First-principles data

Compound, Symmetry, Functional, Maximum spin moment within an atomic sphere [μ_B]
MnIrPtGa, "I-4m2, tetragonal", r²SCAN, 3.86